{"formula": "Pt2Si", "sg": "I4/mmm", "case": "+0.5% biaxial strain in the (001) plane", "xc": "PBE", "remark": "without LO-TO splitting", "highest optical phonon frequency at Γ [cm-1]": 327}
{"formula": "Zr2SiGe", "sg": "Pmmm", "xc": "PET-OMat-S (machine-learned potential)", "remark": "without LO-TO splitting", "highest optical phonon frequency at Γ [cm-1]": 321}
{"formula": "Mo3WS8", "sg": "Pmm2, no. 25", "xc": "MACE-MPA-0+D3(BJ) (machine-learned potential)", "remark": "without LO-TO splitting", "highest optical phonon frequency at Γ [cm-1]": 484}
{"formula": "AgLi2Cl3", "sg": "C2/m, no. 12", "xc": "SevenNet-0+D3(BJ) (machine-learned potential)", "remark": "without LO-TO splitting", "highest optical phonon frequency at Γ [cm-1]": 310}
{"formula": "Hg2SeTe", "sg": "R3m, no. 160", "xc": "SevenNet-l3i5 (machine-learned potential)", "remark": "without LO-TO splitting", "highest optical phonon frequency at Γ [cm-1]": 150}
{"formula": "SnFe2BaO6", "sg": "R32, no. 155", "xc": "PET-OMat-S (machine-learned potential)", "remark": "without LO-TO splitting", "highest optical phonon frequency at Γ [cm-1]": 693}
{"formula": "HfWSiPd", "sg": "Pmmm", "xc": "SevenNet-l3i5 (machine-learned potential)", "remark": "doubtful: it relaxed to a cell whose proportions differ from the given one's by over 8%; without LO-TO splitting", "highest optical phonon frequency at Γ [cm-1]": 251}
{"formula": "GaIn2N3", "sg": "P-3m1, no. 164", "case": "biaxial ε∥ = +2.25%, (10-10) plane", "xc": "GFN1-xTB (tight binding)", "remark": "without LO-TO splitting", "highest optical phonon frequency at Γ [cm-1]": 335}
{"formula": "Li2Na2OS", "sg": "R-3m, no. 166", "xc": "PBEsol", "remark": "without LO-TO splitting", "highest optical phonon frequency at Γ [cm-1]": 431}
{"formula": "SnNbPb2Se6", "sg": "P4/mmm, no. 123", "xc": "MACE-MPA-0 (machine-learned potential)", "remark": "without LO-TO splitting", "highest optical phonon frequency at Γ [cm-1]": 256}
{"formula": "GaScN2", "sg": "R-3m, no. 166", "xc": "PBEsol", "remark": "without LO-TO splitting", "highest optical phonon frequency at Γ [cm-1]": 638}
{"formula": "hexagonal InGaO3", "sg": "P63/mmc", "case": "-1% biaxial strain in the (0001) plane", "xc": "PBEsol", "remark": "without LO-TO splitting", "highest optical phonon frequency at Γ [cm-1]": 646}